| Crystal | Case | Functional | Remark | Infrared intensity (per cell, field normal to the surface) [km/mol] |
|---|---|---|---|---|
| alpha-cristobalite SiO$_{2}$ (101) surface carrying 4.9 × 10¹⁴ single silanols/cm² | band of the symmetric C-H stretch of CH3 bonded to C (one mode per cell) at the reacting site after the step O-MoCl4* + AlEt3 → O-MoEtCl3* + AlEt2Cl (earlier: MoCl5 binds at O-H and loses Cl as HCl), lateral cell size 1.6 nm² | rev-vdW-DF2 | not checked against measurements; the product may have lower forms | 0.1 |